DFT results

According to rev-vdW-DF2, a neutral Sn vacancy in Mg7InSn2 in I4/mmm (30-atom cell) has a density of states within about 0.4 eV of the Fermi level of 0.341 states/eV per atom.
At the mBEEF level, RbMgCrF6 in P312, No. 149 shows a largest spin moment on one atom of 2.905 μB.